- D03 Fe3Ga: LDA (remark: without LO-TO splitting) highest zone-center phonon 286 cm-1
- Ag2In2SeS3 in C2, biaxial ε_∥ = +0.5%, (001) plane: HSE12 lowest optical phonon at the zone centre (negative if imaginary) 36.79 cm⁻¹